DFT results

Be3CoS4 (space group P-43m); HSE; theoretical bandgap: 2.96 eV
MnGeO4 (space group P2/c); HSE; theoretical bandgap: 2.96 eV
CsNa3Ga4Sb16 (space group P21/m); r2SCAN+rVV10; theoretical bandgap: 0.53 eV
La2ZrTiO4N2 (space group Pc); r²SCAN; theoretical bandgap: 2.50 eV
wadsleyite (dimagnesium silicate) (space group Imma); HSE; theoretical bandgap: 6.63 eV [experiment: Mg2SiO4 (forsterite, Pnma): band gap 8.8 eV]
AlGe2P (space group Pmm2); HSE; theoretical bandgap: 0.80 eV
rock salt magnesium selenide (space group Fm-3m); HSE; theoretical bandgap: 2.66 eV [experiment: MgSe (zinc blende, F-43m): band gap 4.05 eV (300 K)]
YRhB2O6 (space group C2/c); r²SCAN; theoretical bandgap: 2.21 eV
Ba3Cu2O6 (space group Cmmm); HSE06+D3; theoretical bandgap: 1.89 eV
MgSi10C10 (space group R3m); HSE; theoretical bandgap: 2.20 eV
ZrWRe2N6 (space group Amm2); HSE; theoretical bandgap: 0.41 eV
K2Pd3Te4 (space group P6222); HSE; theoretical bandgap: 0.99 eV
chalcopyrite CuBSe2 (space group I-42d); r²SCAN; theoretical bandgap: 1.71 eV
PbHf3O8 (space group P-4m2); HSE; theoretical bandgap: 3.08 eV
MnAl2Sb2Te (space group P3m1); HSE; theoretical bandgap: 1.86 eV
AcZnAsO (space group R-3m); HSE; theoretical bandgap: 1.43 eV